Calculated properties

Crystal; System; Theory; Remark; Transition level above valence band of amorphous InGaZn4O7 (+2/+1) [eV]
defect complex of Sn_Zn and H near the interface of amorphous Al2O3 on amorphous InGaZn4O7; 2.3 Å into the a-InGaZn4O7 from interface 1; HISS; "one site in one model; a metastable level in HSE06; the glass itself may hold the carrier; the same calculation in HSE06 missed its lab check"; 2.67